Computed values

Compound & Case & Theory & Remark & Result \\
\hline
a-InGaO (In:Ga = 2:1) & In atom (bonded to 5 O; 2.76 Å from the defect) at interstitial H (charge -1; as a hydroxyl; nearest metals In at 2.8 Å, In at 2.8 Å, In at 3.0 Å, In at 3.0 Å and In at 3.2 Å) & r²SCAN & such values missed their lab check, which had only other elements; a learned potential made the glass; metals trap two of the electrons, and in HSE06 such forms are almost never as stable as charge +1; includes a lasting rearrangement of the glass & ¹¹⁵In C_Q -216 MHz; quadrupolar asymmetry parameter ηQ 0.87 \\
In-Ga-Zn oxide (amorphous, 1:3:6 metal atomic ratio) & In atom (with a share of the trapped electrons; neighbours O at 2.15, 2.25, 2.27 and 2.55 Å; nearest metal Zn at 2.73 Å; 1.64 Å from the defect) at an O vacancy with one H 3.6 Å away (charge -1; as H on metal; the missing O was bonded to 4 Zn; the metals nearest to the vacant site are Zn at 1.6 Å, In at 1.6 Å, Zn at 1.9 Å, Zn at 3.3 Å and Zn at 3.5 Å) & LAK on r2SCAN geometries & such values missed their lab check, which had only other elements; a learned potential made the glass; metals trap two of the electrons, and in HSE06 such forms are almost never as stable as charge +1 & ¹¹⁵In C_Q -311 MHz; quadrupolar asymmetry parameter ηQ 0.22 \\
amorphous In-Ga oxide (In:Ga = 3:1) & In atom (bonded to 5 O; to 6 O without the defect; 2.59 Å from the defect) at an O vacancy (charge 0; the missing O was bonded to 4 In; nearest metals In at 1.7 Å, In at 2.3 Å, In at 2.6 Å, In at 2.7 Å and Ga at 2.9 Å) & LAK on r2SCAN geometries & such values missed their lab check, which had only other elements; a learned potential made the glass; it may ionize in a larger cell & ¹¹⁵In C_Q 170 MHz \\
In-Ga-Zn oxide (amorphous, 2:3:1 metal atomic ratio) & In atom (bonded to 6 O at 2.09 to 2.33 Å), defect-free, quenched sample 8 & LAK on r2SCAN geometries & such values missed their lab check, which had only other elements; a learned potential made the glass & ¹¹⁵In C_Q 125 MHz \\
In-Ga-Zn oxide (amorphous, 3:2:1 metal atomic ratio) & In atom (bonded to 6 O; 3.70 Å from the defect) at an O vacancy (charge +2; the missing O was bonded to 1 In, 2 Ga and 1 Zn; nearest metals Zn at 2.4 Å, Ga at 2.5 Å, In at 2.8 Å, Ga at 2.9 Å and Ga at 3.5 Å) & r²SCAN & such values missed their lab check, which had only other elements; a learned potential made the glass & ¹¹⁵In C_Q -65 MHz; quadrupolar asymmetry parameter ηQ 0.88 \\
a-InGaO (In:Ga = 1:1) & In atom (bonded to 5 O at 2.07 to 2.25 Å) (the lower in coupling of 2 such), defect-free, quenched sample 8 & r2SCAN with semicore states & such values missed their lab check, which had only other elements; a learned potential made the glass; the sign means little, as η is near 1 & ¹¹⁵In C_Q -291 MHz \\
In-Ga-Zn oxide (amorphous, 10:1:1 metal atomic ratio) & In atom (bonded to 6 O at 2.07 to 2.39 Å), defect-free, quenched sample 5 & r2SCAN with semicore states & such values missed their lab check, which had only other elements; a learned potential made the glass & ¹¹⁵In C_Q -141 MHz \\
a-InZnO (In:Zn = 5:1) & In atom (bonded to 5 O; 2.85 Å from the defect) at an O vacancy holding one H (charge -1; as H on metal; the missing O was bonded to 4 In; nearest metals In at 1.7 Å, In at 2.4 Å, In at 2.4 Å, In at 2.8 Å and Zn at 3.4 Å) & LAK on r2SCAN geometries & such values missed their lab check, which had only other elements; a learned potential made the glass; metals trap two of the electrons, and in HSE06 such forms are almost never as stable as charge +1 & ¹¹⁵In C_Q -313 MHz \\
In-Ga-Zn oxide (amorphous, 4:1:1 metal atomic ratio) & In atom (bonded to 6 O; 3.84 Å from the defect) at an O vacancy with one H 3.5 Å away (charge -1; as H on metal; the missing O was bonded to 2 In and 1 Ga; the metals nearest to the vacant site are In at 1.7 Å, In at 1.8 Å, In at 2.1 Å, In at 3.0 Å and In at 3.6 Å) & LAK on r2SCAN geometries & such values missed their lab check, which had only other elements; a learned potential made the glass; it may ionize in a larger cell; metals trap two of the electrons, and in HSE06 such forms are almost never as stable as charge +1 & ¹¹⁵In C_Q -176 MHz \\
In-Ga-Zn oxide (amorphous, 3:1:1 metal atomic ratio) & In atom (bonded to 6 O at 2.11 to 2.35 Å), defect-free, quenched sample 7 & r2SCAN with semicore states & such values missed their lab check, which had only other elements; a learned potential made the glass & ¹¹⁵In C_Q -135 MHz \\
glassy In₂O₃ & In atom (bonded to 5 O and 1 H; to 6 O without the defect; 2.08 Å from the defect) at an O vacancy holding one H (charge +1; as H on metal; the missing O was bonded to 4 In; nearest metals In at 2.1 Å, In at 2.1 Å, In at 2.4 Å, In at 2.5 Å and In at 3.5 Å) & HSE06 on r2SCAN geometries & such values missed their lab check, which had only other elements; a learned potential made the glass; the sign means little, as η is near 1 & ¹¹⁵In C_Q 164 MHz \\
In-Ga-Zn oxide (amorphous, 1:4:1 metal atomic ratio) & In atom (bonded to 6 O; 2.91 Å from the defect) at interstitial H (charge -1; as H on metal; nearest metals Ga at 1.5 Å, Ga at 2.6 Å, Ga at 2.6 Å, In at 2.9 Å and Zn at 3.2 Å) & LAK on r2SCAN geometries & such values missed their lab check, which had only other elements; a learned potential made the glass; usually not the lowest form at this charge; includes a lasting rearrangement of the glass & ¹¹⁵In C_Q -131 MHz \\